Simulation summary

compound, space group, case, theory, remark, result
zinc-blende Si0.5Ge0.5, -, "vacancy–B complex (VSi–BSi), alloy with ordered site occupancies, energetically preferred defect structure taken separately for each charge", r2SCAN, the spin is unsure; the pair may not be bound; not checked against measurements, "relaxation volume for q = -2, EF at the VBM -26.8 Å^3; charge-state -2 relaxation volume, Fermi level pinned to the conduction band edge -21.1 Å^3; lower bound over defect orientations of the formation energy change per unit tensile biaxial strain in the (001) plane, charge -2, Fermi level at VBM 140 meV/%; largest (most positive) strain derivative of the formation energy among defect orientations, (001) biaxial tension, charge state -2, Fermi level at the valence band maximum 205 meV/%; strain derivative of the defect formation energy for uniaxial stress along [110] (tensile strain positive), charge state -2, EF at the VBM, minimum over defect orientations 44 meV/%; strain coefficient of the formation energy (tension positive) for uniaxial loading along [110] with free lateral relaxation, most positive over orientations, charge -2, Fermi level at EV 106 meV/%"
a-InGaZnO4 model prepared by cooling at 3 K/ps, -, "O atom (bonded to 1 In, 1 Ga and 1 Zn; to 2 Ga and 1 Zn without the defect; 1.90 Å from the defect) at an O vacancy (charge +2; the missing O was bonded to 1 In, 1 Ga and 2 Zn; nearest metals Zn at 2.1 Å, In at 2.2 Å, Zn at 2.3 Å, Ga at 2.6 Å and Ga at 3.6 Å)", HSE06 on r2SCAN geometries, such values missed their lab check; a learned potential made the glass; includes a lasting rearrangement of the glass, nuclear quadrupole coupling constant C_Q of ¹⁷O 6.20 MHz
bare (0001) surface of α-Al2O3, -, "C atom (bonded to H, 2 C and Mg; C-C 1.41 to 1.42 Å, C-Mg 2.46 Å; one of 2 alike) of intact adsorbed MgCp2, adsorption density 0.73 nm⁻²", r2SCAN ΔSCF on r2SCAN+rVV10 geometries, "its lab check passed, but had no case like this; partly dissociated, with a bond stretched by over 18%", "C 1s binding energy (referenced to the vacuum level of the adsorbate-free surface, calibrated to one measured line) 289.31 eV"
amorphous SiO2, -, "one Ne atom, at one cell's lowest site, centred 3.07 Å from the nearest atom of the undisturbed glass, closest contact Ne to O 3.09 Å, at rest", r2SCAN+rVV10, a learned potential made the glass, net atomic charge on Ne (Bader) -0.01 e; greatest distance moved by any atom of the glass 0.03 angstrom; distortion energy of the glass matrix 0.00 eV
Co(tmeda)Cl2 adsorbed on Co/Si-terminated CoSi(100), -, tmeda: tetramethylethylenediamine, rev-vdW-DF2, -, ΔZPVE on adsorption 0.06 eV; net adsorbate charge (Bader partitioning of the electron density) -0.73 e; adsorption-induced work function change at a coverage of one adsorbate per 1.56 nm² -0.74 eV; highest harmonic wavenumber of the adsorbate 3066 cm^-1
monoclinic HfO2, P21/c, "Co on Hf's site, charge 0, spin 5/2, about C1 symmetry, nucleus: O with 1 Co at 2.06 Å and 3 Hf at 2.12 to 2.22 Å, 2.06 Å from the atom with the most spin", r2SCAN on HSE06 geometries, "a lower, rearranged state exists", quadrupolar coupling constant χ of oxygen-17 -1.86 MHz; net spin within the atom's Voronoi cell 0.098 electrons
Zr-doped Σ9 (221)[1-10] symmetric tilt grain boundary in bcc Mo, -, Γ = 1/0.89 atoms/nm², PBEsol, the same calculation in r2SCAN missed its lab check, "lowest segregation energy, referenced to a substitutional site in bulk Mo (negative values favour segregation) -1.35 eV"
the gas-phase reaction GeH2(NMe2)2 → GeH(NMe2)2 + H, -, -, a collision-limit estimate on CCSD(T)//PBE0-D3(BJ), not checked against measurements, log10 of the upper-bound first-order rate constant (s⁻¹) in the high-pressure limit at 200 °C -20.6; log10 of the upper-bound first-order rate constant (s⁻¹) in the high-pressure limit at 300 °C -14.0; log10 of the upper-bound first-order rate constant (s⁻¹) in the high-pressure limit at 400 °C -9.3
rock-salt YP, -, after r2SCAN structural relaxation, LAK + Boltzmann transport with a constant mean free path, "the same calculation in r2SCAN missed its lab check; its Fermi surface is small, so slight doping could change this greatly", Hall carrier density at 295 K from the absolute value of the average Hall coefficient 0.157 ×10²² cm⁻³; Hall mobility per nanometre of carrier mean free path (T = 295 K) 2.02 cm²/Vs
GaAs, F-43m, "in tension along [210], other stresses relaxed", r2SCAN, -, relative change in volume ΔV/V0 under 15% tensile strain 7.5 %; relative change in volume ΔV/V0 under 17.5% tensile strain 8.6 %; relative change in volume ΔV/V0 under 20% tensile strain 9.5 %; relative change in volume ΔV/V0 under 22.5% tensile strain 10.2 %; relative change in volume ΔV/V0 under 25% tensile strain 10.2 %; relative change in volume ΔV/V0 under 27.5% tensile strain 10.3 %
"Si(111), each top Si atom capped by one Cl, after adsorption of 1.7 Cl nm⁻²", -, "periodic surface cell, 1.15 nm² in area", HSE06//r2SCAN+rVV10, "a rebuilt layer, which a real surface needn't reach; r2SCAN+rVV10 missed its lab check on level shifts", surface-modification-induced change in vacuum level relative to the electrostatic potential at the slab center 0.20 eV
bare Ru(0001), -, "isopropoxodimethylaluminium adsorbed on a full inhibitor layer of butanethiol (bound by BuSH → C4H9S* + ½ H2; 5.7 per nm²), less one molecule per cell,, 1.57 nm² cell", transition-state theory on r2SCAN+rVV10, not checked against measurements; with estimated vibrations, log10 k_des (k_des in s⁻¹) for desorption of the intact molecule at 150 °C 12.2